Computed values

H-free a-SiO_xC_y with 9 at.% C (cell composition Si$_{42}$C$_{10}$O$_{64}$), one Ar atom, single-cell bottleneck in a ring containing 9 silicon and 9 oxygen atoms, center-to-nearest-atom distance 2.46 Å in the pristine glass, closest approach 2.61 Å between Ar and O, evaluated at the transition state | r2SCAN+rVV10 (remark: the glass is a bond-switching model) | Bader effective charge of argon 0.00 e | largest single-atom displacement of the glass network 0.26 Å | deformation energy of the glass 0.22 eV
amorphous Ga-Zn oxide (Ga:Zn = 1:5), O atom (bonded to 4 Zn; 2.76 Å from the defect) at interstitial H (charge -1; as a hydroxyl; nearest metals Zn at 2.5 Å, Zn at 2.5 Å, Zn at 2.6 Å, Zn at 2.6 Å and Zn at 3.1 Å) | HSE06 on r2SCAN geometries (remark: such values missed their lab check; a learned potential made the glass; metals trap two of the electrons, and in HSE06 such forms are almost never as stable as charge +1; includes a lasting rearrangement of the glass) | ¹⁷O C_Q 3.59 MHz
aqueous oxidation of the Si-H bond of Si(OSiH3)(SiH3)(OH)-H (a cluster model of silicon with oxygen) by peracetic acid, 1 M etchant, +3 explicit H2O, multi-step oxidation | PBE0-D3(BJ)/SMD//B3LYP-D4 (remark: this method missed its lab check; the change with temperature is unreliable) | log10 of the Eyring rate constant per bond (s⁻¹) at 80 °C and 1 M etchant -0.7
orthorhombic Sr$_3$Al$_2$Si$_2$ [Immm], crystal structure from r²SCAN, cell edges a, b, c in order of increasing length | r2SCAN + SOC | Sharvin conductance per unit area through the (111) plane 0.225 ×10¹⁵ S/m²
amorphous InGaZnO$_4$ with 6.9 OH groups per square nanometer, reaction O-H* + O-MoF5* → (O)2MoF4* + HF (later ligand exchange; following O-H* + MoF6 → O-MoF5* + HF; the grafted Mo is bonded to one O and one OH of the surface), slab model with a 1.16 nm² lateral cell | r2SCAN+rVV10 (remark: this method missed its lab check on barriers; one patch of a glass that a learned potential made) | energy barrier 0.98 eV | reverse barrier from the adsorbed products 0.35 eV | overall activation energy, largest rise from any state to a later one, with desorption included 1.07 eV
clean, dimerized Si$_{0.5}$Ge$_{0.5}$(100) with p(2x2) dimer buckling, surface Si atom (bonded to 3 Ge, and to Cl of the adsorbate; 0.5 Å below the adsorbate-free surface's top heavy atom) beside reacted HCl (split into Cl (on Si) and H (on Ge)), coverage = 0.82/nm2 | r2SCAN ΔSCF on r2SCAN+rVV10 geometries (remark: one random arrangement of the alloy; other products may be lower) | Si 2p3/2 XPS peak position on a binding-energy scale zeroed at the adsorbate-free surface's vacuum level and calibrated with one measured line 104.99 eV | Si 2p3/2 BE shift from the substrate signal 0.78 eV | Si 2p3/2 XPS shift due to initial-state effects, measured from the substrate's own peak 0.60 eV | final-state contribution to the Si 2p3/2 core-level shift relative to the substrate peak 0.18 eV
wurtzite gallium nitride [P6$_3$mc], interstitial Fe, charge +1, spin 3/2, about C3v symmetry, nucleus: Fe with 3 N at 2.11 Å and 6 Ga at 2.29 to 2.53 Å, part of the defect and with the most spin | PBEsol on HSE06 geometries (remark: transition-metal guests' couplings missed their lab check; the orbital term is left out, and may be large) | A$_{iso}$(⁵⁷Fe) -13.5 MHz | b(⁵⁷Fe) in A∥ = a + 2b 1.85 MHz
a-In–Ga–Zn–O with cation ratio In:Ga:Zn = 1:1:2, In atom (bonded to 4 O and 1 H; to 4 O without the defect; 2.15 Å from the defect) at interstitial H (charge -1; as H on metal; nearest metals Zn at 1.7 Å, Zn at 1.9 Å, In at 2.2 Å, Zn at 2.7 Å and Ga at 3.5 Å) | r2SCAN meta-GGA (remark: such values missed their lab check, which had only other elements; a learned potential made the glass; usually not the lowest form at this charge) | ¹¹⁵In C_Q -174 MHz | EFG asymmetry parameter η 0.89
clean (110) surface of molybdenum, reaction [C4H9S]* + GaCl3 → Cl* + [C4H9S]GaCl2* at a full inhibitor layer of butanethiol (bound by BuSH → C4H9S* + ½ H2; 5.9 per nm²), less one molecule per cell,, 1.54 nm² of surface per supercell | optB88-vdW//r2SCAN+rVV10 (remark: not checked against measurements; other bonds change too) | reaction energy to the adsorbed products, relative to the separated reactants -2.82 eV | energy of the separated products relative to the separated reactants 0.45 eV
unsupported 7-cation-layer (011) slab cleaved from ferroelectric o-HfO$_2$ (Pca21), bulk polarization along c, pristine surfaces | one-shot HSE06 on r2SCAN+rVV10 orbitals and geometries (remark: not checked against measurements) | energy of the uncleaved crystal above the bulk monoclinic phase (space group P21/c) 71.9 meV per cation
gaseous BF2Cl, name: chlorodifluoroborane | ωB97M-V//ωB97X-D3(BJ) (remark: not checked against measurements; the ion is at best metastable) | electron affinity (adiabatic) -0.25 eV | anion vertical detachment energy 1.43 eV
hexagonal molybdenum phosphide [P$\bar{6}$m2], unsupported 2.39-nm-thick nanosheet with (0001) faces, made, thickness 15 atomic layers, two Mo-terminated surfaces, T = 300 K, I ∥ [11$\bar{2}$0] | RPBE on rescaled r2SCAN geometries (remark: not checked against measurements) | ballistic conductance per unit width 18.9 G₀/nm | ballistic electrical conductance divided by cross-section area 0.610 ×10¹⁵ S/m² | ballistic conductance per area normalized to the bulk value 1.01 | bulk-normalized conductivity (CRTA, same τ as bulk) 0.683